Calculated properties

Crystal; System; Functional; Remark; Result
Ge dangling bond (backed by two Ge and one Si) with added F near the interface of SiO2 on relaxed Si0.25Ge0.75(001); 0.5 angstroms inside the Si0.25Ge0.75 from interface 2; HSE; "one site in one model; the site was built around H, so may be tight; a lower structure may be missing; not checked against measurements"; "passivation reaction energy (negative if exothermic) exchanging atoms with F2 molecules (Fermi level at mid-gap of Si0.25Ge0.75) -3.62 eV; passivation reaction energy (negative if exothermic) from HF, releasing 1/2 H2 (Fermi level at mid-gap of Si0.25Ge0.75) -0.72 eV"
V_O + F near the interface of a-HfO2 on a-SiO2 (model 2); 1.0 Å into the a-HfO2 from interface 1; HSE; "one site in one model; a lower structure may be missing; not checked against measurements"; "passivation reaction energy (negative if exothermic) exchanging atoms with F2 molecules (Fermi level at mid-gap of amorphous HfO2) -5.14 eV; passivation reaction energy (negative if exothermic) from HF, releasing 1/2 H2 (Fermi level at mid-gap of amorphous HfO2) -2.23 eV"
•As≡Ga2Al dangling bond with an added F, near the Al2O3/GaAs(001) interface with As termination; 1.0 Å from interface 2 on the GaAs side, bottom As-terminated GaAs(001) surface in contact with Al2O3; r²SCAN; "one site in one model; the site was built around H, so may be tight; a lower structure may be missing; the passivant doesn't stay bonded at the defect; includes a wider rearrangement of the stack; the defect moves or rebonds away from this site; not checked against measurements"; "passivation reaction energy (negative if exothermic) exchanging atoms with F2 molecules (Fermi level at mid-gap of GaAs) -3.66 eV; passivation reaction energy (negative if exothermic) from HF, releasing 1/2 H2 (Fermi level at mid-gap of GaAs) -0.84 eV"
an O vacancy with added F near the interface of SiO2 on the polar faces of GaN; 1.4 Å into the amorphous SiO2 from interface 2, the N face, (000-1), of GaN against SiO2; HSE; "one site in one model; includes a wider rearrangement of the stack; not checked against measurements"; "passivation reaction energy (negative if exothermic) exchanging atoms with F2 molecules (Fermi level at mid-gap of GaN) -3.45 eV; passivation reaction energy (negative if exothermic) from HF, releasing 1/2 H2 (Fermi level at mid-gap of GaN) -0.54 eV"
N dangling bond (backed by two Si) with added F near the interface of Si3N4 on the polar faces of GaN; interface 1 between GaN (Ga face, (0001)) and amorphous Si3N4, 5.4 Å into the Si3N4; HISS; "one site in one model; the site was built around H, so may be tight; a lower structure may be missing; the passivant doesn't stay bonded at the defect; the defect moves or rebonds away from this site; not checked against measurements"; "passivation reaction energy (negative if exothermic) exchanging atoms with F2 molecules (Fermi level at mid-gap of GaN) -2.34 eV; passivation reaction energy (negative if exothermic) from HF, releasing 1/2 H2 (Fermi level at mid-gap of GaN) 0.70 eV"
an O vacancy with added F near the interface of SiO2 on Si(001) (model 3); 1.8 Å into the amorphous SiO2 from interface 1; r²SCAN; "one site in one model; not checked against measurements"; "passivation reaction energy (negative if exothermic) exchanging atoms with F2 molecules (Fermi level at mid-gap of Si) -3.85 eV; passivation reaction energy (negative if exothermic) from HF, releasing 1/2 H2 (Fermi level at mid-gap of Si) -1.04 eV"
interfacial As dangling bond backed by three Ga, with F added, in HfO2/GaAs(110); depth 0.9 Å in GaAs from interface 1, upper GaAs(110)/HfO2 interface; HISS; "one site in one model; the site was built around H, so may be tight; a lower structure may be missing; the passivant doesn't stay bonded at the defect; the defect moves or rebonds away from this site; not checked against measurements"; "passivation reaction energy (negative if exothermic) exchanging atoms with F2 molecules (Fermi level at mid-gap of GaAs) -4.16 eV; passivation reaction energy (negative if exothermic) from HF, releasing 1/2 H2 (Fermi level at mid-gap of GaAs) -1.12 eV"
V_O–F complex near the a-HfO2/a-Al2O3 interface; 5.0 Å into the a-Al2O3 from interface 1; r²SCAN; "one site in one model; includes a wider rearrangement of the stack; a lower state of another sort isn't counted; an unsure charge correction; a lower structure may be missing; not checked against measurements"; "passivation reaction energy (negative if exothermic) exchanging atoms with F2 molecules (Fermi level at mid-gap of amorphous HfO2) -5.49 eV; passivation reaction energy (negative if exothermic) from HF, releasing 1/2 H2 (Fermi level at mid-gap of amorphous HfO2) -2.67 eV"
an O vacancy with added F near the interface of amorphous La2O3 on amorphous SiO2; 1.8 Å into the amorphous La2O3 from interface 1; HISS; "one site in one model; the defect moves or rebonds away from this site; a lower structure may be missing; includes a wider rearrangement of the stack; not checked against measurements"; "passivation reaction energy (negative if exothermic) exchanging atoms with F2 molecules (Fermi level at mid-gap of amorphous La2O3) -4.45 eV; passivation reaction energy (negative if exothermic) from HF, releasing 1/2 H2 (Fermi level at mid-gap of amorphous La2O3) -1.41 eV"
complex of F with a Si dangling bond (three Si neighbors) in the vicinity of the Si(001)/HfSiO4 interface; 0.6 Å inside the Si from interface 2, where its bottom (001) surface meets HfSiO4; HISS; "one site in one model; the site was built around H, so may be tight; a lower structure may be missing; not checked against measurements"; "passivation reaction energy (negative if exothermic) exchanging atoms with F2 molecules (Fermi level at mid-gap of Si) -5.11 eV; passivation reaction energy (negative if exothermic) from HF, releasing 1/2 H2 (Fermi level at mid-gap of Si) -2.07 eV"
complex of one oxygen vacancy and 2 fluorine atoms near the interface of orthorhombic-phase Hf0.5Zr0.5O2(100) on amorphous SiO2; 1.9 Å into the a-SiO2 from interface 1; HISS; "one site in one model; not checked against measurements"; "passivation reaction energy (negative if exothermic) exchanging atoms with F2 molecules (Fermi level at mid-gap of orthorhombic Hf0.5Zr0.5O2) -8.00 eV; passivation reaction energy (negative if exothermic) from 2 HF, releasing H2 (Fermi level at mid-gap of orthorhombic Hf0.5Zr0.5O2) -1.92 eV"
O vacancy with added 2 F near the interface of SiO2 on Si0.75Ge0.25(001) strained to Si; 1.8 Å into the a-SiO2 from interface 1; HSE; "one site in one model; its depth differs with its charge; not checked against measurements"; "passivation reaction energy (negative if exothermic) exchanging atoms with F2 molecules (Fermi level at mid-gap of Si0.75Ge0.25) -8.82 eV; passivation reaction energy (negative if exothermic) from 2 HF, releasing H2 (Fermi level at mid-gap of Si0.75Ge0.25) -3.01 eV"
(V_O + F) near the interface of monolayer WS2 with an overlying amorphous HfO2 film; 1.1 Å into the a-HfO2 from interface 1; r2SCAN+rVV10; "one site in one model; the defect moves or rebonds away from this site; a lower structure may be missing; not checked against measurements"; "passivation reaction energy (negative if exothermic) exchanging atoms with F2 molecules (Fermi level at mid-gap of monolayer WS2) -4.21 eV; passivation reaction energy (negative if exothermic) from HF, releasing 1/2 H2 (Fermi level at mid-gap of monolayer WS2) -1.39 eV"
N_O-F complex near the a-HfO2/a-In2O3 interface; 5.5 Å into the a-In2O3 from interface 1; HISS; "one site in one model; includes a wider rearrangement of the stack; an unsure charge correction; its depth differs with its charge; not checked against measurements"; "passivation reaction energy (negative if exothermic) exchanging atoms with F2 molecules (Fermi level at mid-gap of amorphous In2O3) -2.63 eV; passivation reaction energy (negative if exothermic) from HF, releasing 1/2 H2 (Fermi level at mid-gap of amorphous In2O3) 0.41 eV"